First-principles data

- elementary O diffusion step along Si(0)–Si(+2)–O at entry 30 (2.39 Å Si–Si bond, 141° Si–O–Si angle) of the model A Si(001)–SiO2 boundary: PET-MAD (a learned potential) site energy difference (final site minus initial site) 5.34 eV, migration energy 5.51 eV
- Si hopping along Si⁰-C(for Si²⁺)-O at a Si(111)/SiO2 interface, model A (entry 66: Si-Si 2.35 Å, Si-O-Si 148°) at +1.4% strain: PET-MAD (a learned potential) site energy difference (final site minus initial site) -2.45 eV, migration energy 1.84 eV
- Si(0)-Si(+3)-O diffusion step of Al at the (001)-oriented Si/SiO2 interface (structural model A, entry no. 5, 2.33 Å Si-Si bond, 131° Si-O-Si angle): PET-MAD (a learned potential) site energy difference (final site minus initial site) -1.19 eV, migration energy 0.0115 eV
- P hopping along Si³⁺-S(for O)-Si⁴⁺ at a Si(001)/SiO2 interface, model B (across 10: Si-O-Si 138°) with charge +1: r2SCAN (VASP, on a learned potential's structure) site energy difference (final site minus initial site) 0.148 eV, migration energy 0.396 eV
- boron diffusion via the Si²⁺-N-Ge path with nitrogen replacing oxygen and germanium replacing Si⁴⁺ at the Si(001)/SiO2 interface strained by +7.5% (model B, across site 32, Si-O-Si bond angle of 168°): HSE06 site energy difference (final site minus initial site) -0.356 eV, migration energy 2.32 eV
- B hop at a rough Si(001)–SiO2 boundary (path Si²⁺-O-Si⁴⁺, across 26, θ(Si-O-Si) = 159°, strain ε = +0.4%): PET-MAD (a learned potential) site energy difference (final site minus initial site) 0.200 eV, migration energy 0.954 eV
- B hopping along O-Ge(for Si⁴⁺)-O at a thick rough Si(001)/SiO2 interface, model C (around 24: Si-O-Si 136° and 125°) at -2.0% strain with charge +1: PET-MAD (a learned potential) site energy difference (final site minus initial site) -0.643 eV, migration energy 1.45 eV
- Ge hopping along Si⁰-Si²⁺-O at a Si(001)/SiO2 interface, model A (entry 3: Si-Si 2.40 Å, Si-O-Si 126°) at +0.6% strain: r2SCAN (CP2K, on a learned potential's structure) site energy difference (final site minus initial site) -0.0308 eV, migration energy 0.797 eV